DFT results

ordered Cs₀.₅Rb₁.₅S in P4̄m2, No. 115 was studied in DFT-PBEsol, where its me* equals 0.34 mₑ. Within r²SCAN+D3(BJ)-ATM, Sb₂OSSe in C2/m, No. 12 is found to have a me* of 0.31 mₑ. Sc₅InYN₇ in R3m, No. 160 was studied in DFT-HSE06, where its me* equals 0.37 mₑ. Cd₃SnTe₄ in I4̄2m, No. 121 was studied in r²SCAN+SOC (remark: doubtful), where its me* equals 0.27 mₑ.